1. AlIn2GaO6 in R3: MACE-MPA-0 (machine-learned potential) elastic constant C44 72.90 GPa, highest Γ-point phonon frequency of the simulation cell 628.1 cm⁻¹, mixing energy relative to AlIn3O6 and AlGa3O6 in the R3 structure 9.035 meV/atom, Poisson's ratio ν_H in the Hill approximation 0.291, polycrystalline P-wave velocity 6.582 km/s, polycrystalline transverse sound velocity 3.571 km/s
2. Zn3Si2GeN6 in P31m, No. 157: PBE elastic constant C44 69.99 GPa, Poisson's ratio ν_H in the Hill approximation 0.271, polycrystalline P-wave velocity 7.317 km/s, polycrystalline transverse sound velocity 4.100 km/s, Θ_D (elastic) 608.0 K